Simulation summary

r2SCAN meta-GGA run on CaSm2Ni2 (R-3m) finished: calculated density = 5.47 g/cc, energy relative to the most stable decomposition products = 44 meV/atom, Fermi-level density of states = 1.00 per eV per atom
HSE06 hybrid DFT run on SrBiO3 (P21/c) finished: computed energy gap = 1.39 eV
Meep, on r2SCAN with the gap of HSE06 run on SrMg2N2 (P-3m1) finished: wire-grid PER at 193 nm = 40.9 dB, 193 nm transmittance as a wire-grid polarizer = 26 %
r2SCAN meta-GGA run on (100) PdPtS2 surface (Pmmm) finished: surface energy per unit area = 0.82 J m-2